Simulation summary

[r2SCAN-D4//ωB97X-D3(BJ)] gas-phase SeH(NCO) fragmenting into Se(NCO) and atomic hydrogen (remark: not checked against measurements): bond dissociation energy at 0 K = 2.92 eV
[PBEsol on HSE06 geometries] bixbyite In2O3, Fe at the In position, charge +1, spin 2, on the In site with 6 O at a mean 2.19 Å, about C2 symmetry, nucleus: In with 6 O at 2.17 to 2.21 Å, 3.36 Å from the atom with the most spin, mean of 2 alike (remark: the isotropic part lacks core polarization): isotropic ¹¹⁵In hyperfine coupling a = 6.62 MHz, axial ¹¹⁵In hyperfine coupling b (A∥ = a + 2b) = 0.61 MHz
[ωB97M-V//ωB97X-D3(BJ)] gaseous GaBr2I, name: dibromoiodogallium: vertical ionization energy = 10.05 eV
[LDA] R-type WS2 homobilayer with AbA BcB stacking, site order: bottom to top, uppercase = anion (remark: not checked against measurements): calculated band gap = 1.34 eV
[HSE06-D3(BJ)//r2SCAN+rVV10] β-Si3N4(0001) surface with 6.0 NH2 groups and 6.0 NH groups per nm², etch step (*N)2(*NH)SiBr + HF(g) + H2O(g) → (*N)2SiBrF···*NH2 + H2O(g) (HF adding across the Si-N back bond (to *NH), with H2O as the proton's relay), computational cell spanning 1.50 nm² in the surface plane (remark: r2SCAN+rVV10 missed its lab check on barriers; other bonds change too; the product isn't quite the equation's): reverse barrier (from the adsorbed products) = 2.19 eV
[r2SCAN+rVV10] otherwise H-covered Si(001)-2×1, band of the Si-Cl stretch of Cl bonded to Si (mixed with the antisymmetric Si-C stretch of C bonded to four Si; skeletal bend at C bonded to four Si; the higher in wavenumber of 2 such; one mode per cell) at the reacting site after the step SiH2Cl2(g) → SiH2Cl* + Cl* (at the two atoms of one dimer (bare Si and bare C)), 2.4 nm² cell (remark: not checked against measurements; this method's intensities are noisy on Si and Ge, and weak ones by twofold or more; the product may have lower forms): infrared intensity (per cell, field normal to the surface) = 36 km/mol
[ωB97M-V/SMD//B3LYP-D4] Si-N cleavage reaction in the SiN_x wet etch by aqueous HF (model cluster Si(NHSiH3)(NH2)2-NHSiH3), 3 extra explicit H2O, [etchant] = 1 M, associative pathway (remark: this method missed its lab check): electronic energy of the reactant complex relative to the separated reactants = -55.2 kJ/mol, electronic energy of the first transition state relative to the separated reactants (Si-F forms) = -55.3 kJ/mol, electronic energy of the first intermediate relative to the separated reactants (adduct) = -118.8 kJ/mol, electronic energy of the second transition state relative to the separated reactants (2 H transfers) = -43.8 kJ/mol, electronic energy of the second intermediate relative to the separated reactants (adduct) = -49.5 kJ/mol, electronic energy of the third transition state relative to the separated reactants (H transfer) = -47.1 kJ/mol
[PBE0-D3(BJ)//ωB97X-D3(BJ)] gas-phase dissociative electron attachment e⁻ + Hf(NMe2)3(OMe) → Hf(NMe2)2(OMe)⁻ + NMe2 (remark: not checked against measurements): thermochemical threshold energy at 0 K = 3.77 eV
[PBEsol] N at the coincidence boundary between Ru (0001) and WC-prototype TaN (0001) terminated by Ta, one solute per 1.01 nm² of interface, lattice-matched at 16:13 surface cells with a 13.9° twist, mismatch strain of 2.2% and 2.2% taken up by TaN (remark: the same calculation in r2SCAN missed its lab check; an idealized interface, with no sites tried inside the TaN; the conductor would break within itself first): Rice-Wang change in the work of separation per solute atom (negative if embrittling) (solute on the TaN fracture surface) = -1.53 eV
[PBEsol] F on O's site in a stack of amorphous HfO2 between Ti3AlC(001) electrodes, 1.8 Å from the electrode's outer plane at interface 1, at a site bonded to 1 Al + 2 Hf, 7.2×10¹³ per cm² (remark: one site in one model; includes a wider rearrangement of the stack; not checked against measurements): formation energy at the electrode's Fermi level (against F2 molecules and O2 molecules) = 0.71 eV
[RPBE on rescaled rev-vdW-DF2 geometries] single Cu-for-Nb substitution 3.3 Å under the terminating Si plane of NbSi2(10-12) (remark: the same calculation in rev-vdW-DF2 missed its lab check on pure metals): substitution energy (Cu taken from solid Cu, Nb returned to solid Nb) = 2.69 eV, segregation energy (from the like site 4.1 Å deep, negative if this site is favored) = -0.55 eV
[RPBE//rev-vdW-DF2] AlH3* on Al-terminated RuAl(100) (remark: the same calculation in rev-vdW-DF2 missed its lab check on binding energies): harmonic free energy of adsorption at 10 Pa (200 °C) = -0.74 eV, harmonic free energy of adsorption at 10 Pa (300 °C) = -0.49 eV, harmonic free energy of adsorption at 10 Pa (400 °C) = -0.24 eV